| Compound | System | Method | Remark | Result |
|---|---|---|---|---|
| the reaction Ru(CH2CHCHCH2)(PhEt)* → Ru(CH2CHCHCH2)* + PhEt* on Ru(0001) precovered with 10.1 H per nm² | 1.59 nm² cell, PhEt: ethylbenzene | harmonic transition-state theory on r²SCAN+rVV10//rev-vdW-DF2 | the same calculation in rev-vdW-DF2 missed its lab check on clean surfaces' barriers; the barrier may be far too high, as the path may not begin at the reactant's lowest pose; the search may have missed a lower arrangement of the layer; may be too fast, as any rise to the separated fragments isn't counted | log₁₀ of the forward rate constant k_f (s⁻¹) at 200 °C 7.7; log₁₀ of the forward rate constant k_f (s⁻¹) at 300 °C 8.7; log₁₀ of the forward rate constant k_f (s⁻¹) at 400 °C 9.3; log₁₀ of the reaction probability per gas-surface collision at 300 °C, without blocking by the layer 0.0 |
| MoO₂Cl₂* + Si* -> MoO₂Cl* + SiCl* on Mo (110) | - | harmonic transition-state theory on optB88-vdW//rev-vdW-DF2 | the same calculation in rev-vdW-DF2 missed its lab check on barriers; only an estimate, as no saddle converged | log10 k_fwd (s⁻¹ per site, unit coverages) at 200 °C -2.2; log10 k_fwd (s⁻¹ per site, unit coverages) at 300 °C 0.5; log10 k_fwd (s⁻¹ per site, unit coverages) at 400 °C 2.3; lg(k_rev/s⁻¹) at 300 °C, site-normalised, unit coverages 3.7 |